We ran PBE+D3 on a 2D form of ordered SnS1.5Se0.5 (Cm) (4 layers) (remark: doubtful) and found that its CBM effective mass is 0.36 m_e. When WMo (Cmmm) is calculated with PET-MAD-S 1.6 (machine-learned potential), the formation enthalpy is -0.01 eV atom⁻¹. When AlI6InO18 (P3) is calculated with SevenNet-0+D3(BJ) (machine-learned potential), the formation enthalpy is -0.91 eV atom⁻¹. We ran MACE-MPA-0+D3(BJ) (machine-learned potential) on a 2D form of MoSSe (Cm) (1 layer) and found that its formation enthalpy is -0.74 eV atom⁻¹. We ran LDA on a (111) slab of L12 Co3Ta (Pm-3m) (8.3 Å film) and found that its workfunction is 5.18 eV. We ran PBEsol on Bi_Sn in ordered SnSe0.5Te0.5 (R-3m) (1 in 14) and found that its substitution energy E_sub is 0.69 eV. When a (101)-cut slab of PdPt (about 14 Å thick ({111} on the underlying cubic axes)) is calculated with PBE, the workfunction is 5.46 eV. When Fe2PdPt5 (Fmmm) is calculated with PBE, the average volume per atom is 14.8 Å³ per atom. We ran PET-MAD-S 1.6+D3(BJ) (machine-learned potential) on In4AlGaAs4Sb2 (C2) and found that its formation enthalpy is -0.31 eV atom⁻¹. We ran RPBE on a (110) slab of rocksalt FNa (11.3 Å film) and found that its E_vac − E_CBM is 0.96 eV. When a (110) slab of D03 AlFe3 (6.0 Å film) is calculated with PBEsol, the surface energy per unit area is 2.50 J/m². When a (110) slab of IrRu (P4/mmm) (7.7 Å film) is calculated with WC, the density of states N(E) averaged over approximately EF ± 0.2 eV is 1.288 states/eV per atom. We ran Stillinger-Weber (force field) on S2Se2TeZn5 (I-4m2) and found that its lowest optical-branch frequency at the BZ center (negative for an imaginary mode) is 54.19 cm-1. When a (010) slab of Ge2NiPd (P2_1/m) (3.5 Å film) is calculated with PBEsol, the average nearest-neighbour interatomic distance is 2.345 Å, the height difference between the highest and lowest nuclei in the film is 2.936 Å and the minimum atomic pair distance r_min is 2.292 Å. When a sheet of NbZrS2Te2 (P2/m) (2 layers) is calculated with r2SCAN+rVV10 (remark: doubtful: the k-mesh, or the interpolation on it, may be too coarse), the density of states N(E) averaged over approximately EF ± 0.2 eV is 0.557 states/eV per atom. We ran MACE-MPA-0+D3(BJ) (machine-learned potential) on a (10-10) slab of GaN (8.3 Å film) and found that its surface energy per unit area is 1.89 J/m².